Calculated properties

Task: estimate the r2SCAN result for YScGeO5 [C2/c].
Answer: Bader volume averaged over Y sites 13.3 Å^3, Bader volume averaged over Sc sites 8.2 Å^3, Bader volume averaged over Ge sites 7.8 Å^3 and Bader volume averaged over O sites 14.4 Å^3

Task: estimate the r2SCAN result for TaW2Mo [Immm, orthorhombic].
Answer: bulk modulus B 280 GPa

Task: estimate the r2SCAN result for UVB4 [Pbam, orthorhombic].
Answer: Bader volume averaged over U sites 17.1 Å^3, Bader volume averaged over V sites 9.1 Å^3 and Bader volume averaged over B sites 8.5 Å^3

Task: estimate the r2SCAN result for Y12Ni6Au [Im-3, cubic].
Answer: V_zz(Y) -3.17 ×10²¹ V/m², yttrium electric field gradient (EFG) asymmetry parameter 0.47, V_zz(Ni) 5.74 ×10²¹ V/m², nickel electric field gradient (EFG) asymmetry parameter 0.98, Ni quadrupolar coupling magnitude 22.5 MHz and highest-frequency Ni NQR line 12.9 MHz